r2SCAN+rVV10 gives neutral Co_Pd in monoclinic Co₂PdNi₆ [C2/m] (36-atom cell) a density of states within about 0.4 eV of the Fermi level of 1.012 states/eV per atom, a spin polarisation near the Fermi level of -72.18 %, a net spin moment of the cell of 35.85 μB and a largest spin moment on one atom of 2.048 μB.
r2SCAN+D3(BJ) predicts that monoclinic Hf₃PtS₄Te₄ [P2/m] has a density of states within about 0.4 eV of the Fermi level of 0.249 states/eV per atom.
DFT (PBEsol) predicts that a neutral O vacancy (site 1 of 4) in Ba3TaSn2O9 [P2/m] (30-atom cell) has a density of states within about 0.4 eV of the Fermi level of 0.001 states/eV per atom.
DFT (r2SCAN) gives neutral V_Ga (9-fold site) in tetragonal Mg₄LaGa₃ [P4/mmm] (32-atom cell) a density of states within about 0.4 eV of the Fermi level of 0.371 states/eV per atom.
hybrid DFT (HSE06) gives Sn_Fe in tetragonal FeCu₄S₄ [I4̄2m] (1 in 4) a density of states within about 0.4 eV of the Fermi level of 0.240 states/eV per atom, a spin polarisation near the Fermi level of 61.10 %, a net spin moment of the cell of 12 μB and a largest spin moment on one atom of 3.597 μB.
DFT (r2SCAN) gives Sr3Au2Sn4 [C2/m] a density of states within about 0.4 eV of the Fermi level of 0.370 states/eV per atom, a shear modulus (Hill average) of 26.30 GPa, a Young's modulus (Hill average) of 67.05 GPa, a Poisson's ratio (Hill average) of 0.275, a longitudinal speed of sound in a polycrystal of 3.415 km/s and a transverse speed of sound in a polycrystal of 1.904 km/s.
HSEsol gives neutral Bᵢ in tetragonal Mg₂Au₉Zn [P4/mmm] (24-atom cell) a density of states within about 0.4 eV of the Fermi level of 0.240 states/eV per atom.
DFT (PBEsol) gives Pb_In (12-fold site) in tetragonal CaZnIn₅ [P4/mmm] (1 in 20) a density of states within about 0.4 eV of the Fermi level of 0.405 states/eV per atom.
DFT (r2SCAN) gives Ru_Pt (next to 6 Te) in mitrofanovite Pt₃Te₄ (1 in 12) a density of states within about 0.4 eV of the Fermi level of 0.456 states/eV per atom.
TM gives neutral V_O in orthorhombic Ca₇In₃O₂ [Cmmm] (24-atom cell) (remark: doubtful: the average over energy may be far from the value at the Fermi level itself, and can even change the other way) a density of states within about 0.4 eV of the Fermi level of 0.423 states/eV per atom.
r2SCAN-L gives Au_Ag in monoclinic Ti₂AgAl₃ [C2/m] (1 in 6) a density of states within about 0.4 eV of the Fermi level of 0.517 states/eV per atom.
DFT (r2SCAN) gives neutral V_Si (site 6 of 8) in monoclinic ordered Hf₀.₂₅Zr₀.₂₅Ti₀.₅Si₂ [Pm] (24-atom cell) a density of states within about 0.4 eV of the Fermi level of 0.295 states/eV per atom.
DFT (r2SCAN) predicts that orthorhombic MgHfSb [Fmmm] has a density of states within about 0.4 eV of the Fermi level of 0.421 states/eV per atom, a shear modulus (Hill average) of 41.76 GPa, a Young's modulus (Hill average) of 105.7 GPa, a Poisson's ratio (Hill average) of 0.266, a longitudinal speed of sound in a polycrystal of 4.092 km/s and a transverse speed of sound in a polycrystal of 2.311 km/s.
DFT (PBEsol) gives tetragonal V₃Mo₂Pd [P4/mmm] a density of states within about 0.4 eV of the Fermi level of 1.014 states/eV per atom.
DFT (r2SCAN) predicts that monoclinic Pd₃Pt₅Si₂Ge₆ [Pm] has a density of states within about 0.4 eV of the Fermi level of 0.268 states/eV per atom.
DFT (PBEsol) predicts that tetragonal Ba₂IrO₄ [I4/mmm] has a density of states within about 0.4 eV of the Fermi level of 0.464 states/eV per atom.